Calculated properties

An O atom (bonded to 1 In, 1 Ga and 1 Zn; 1.73 Å from the defect) at interstitial H (charge +1; as a hydroxyl; nearest metals Ga at 2.3 Å, In at 2.6 Å, Ga at 2.6 Å, Zn at 2.7 Å and Ga at 2.9 Å) in InGaZnO₄ (amorphous) was studied in r²SCAN (remark: not checked against measurements; a learned potential made the glass; without the cell's charged background, about 0.2 eV higher per unit of positive charge; with the core hole its sign may differ), where its O 1s binding energy shift without final-state effects, relative to the O average in the defect-free film equals 0.12 eV and its initial-state oxygen 1s core-electron binding energy minus that of the same atom without the defect equals 0.40 eV.